Simulation summary

crystal & space group & system & functional & result \\
\hline
ordered Mo$_{0.5}$W$_{0.5}$Te$_{2}$ & - & atomically thin sheet, strained +1.5% along both in-plane axes & HSE06@PBE & calculated band gap 1.59 eV \\
Nb$_{2}$HfCN$_{2}$ & P$\bar{3}$m1, No. 164 & - & DFT (PBEsol) & volume 11.0 Å³ per atom \\